{"compound": "KNa2CoV2O8", "space_group": "P-3", "method": "r2SCAN+rVV10", "density [g/cm³]": 3.66, "energy above competing phases [meV/atom]": 32, "cohesive energy [eV/atom]": 5.18}
{"compound": "Ti5C4H", "space_group": "C2/m", "method": "DFT-r2SCAN", "density [g/cm³]": 4.71, "energy above competing phases [meV/atom]": 11, "cohesive energy [eV/atom]": 6.57, "states at Fermi level [per eV per atom]": 0.28}
{"compound": "barium orthotellurate (Ba3TeO6)", "space_group": "P2_1/c", "method": "DFT-r2SCAN", "density [g/cm³]": 6.17, "cohesive energy [eV/atom]": 5.02}
{"compound": "CsSiAsTe", "space_group": "P6_3mc", "method": "DFT-r2SCAN", "density [g/cm³]": 4.48, "energy above competing phases [meV/atom]": 18, "cohesive energy [eV/atom]": 3.25}